{"compound": "Zr4SnPN2", "space_group": "P-6m2", "method": "r2SCAN", "enthalpy of formation [eV atom⁻¹]": -1.4}
{"compound": "Cu4TaNb3O12", "space_group": "C2", "method": "MACE-MPA-0 (machine-learned potential)", "enthalpy of formation [eV atom⁻¹]": -2.1}